Computed values

Within BEEF-vdW against the same mixture, orthorhombic Na3SrPd (Cmcm, no. 63) (compare: mixture) is found to have an E(compound) − E(competing-phase mixture) in BEEF-vdW of 21 meV per atom.